{"compound": "monoclinic HfO2", "system": "Hf-site Mg, total spin moment of 1 μB in the -1 charge state and 0 μB in the -2 charge state", "method": "DD-r2SCAN", "remark": "one charge is never the lowest (negative U); such values missed their lab check", "vertical emission energy for radiative electron capture at charge state -1 [eV]": 3.53}